DFT results

* FeSi4As2P2 in P1: revTPSS (remark: doubtful: it includes the strain energy of another functional's geometry) energy relative to the composition-weighted average of FeSi4P4 and FeSi4As4 in their P1 forms 13.22 meV atom⁻¹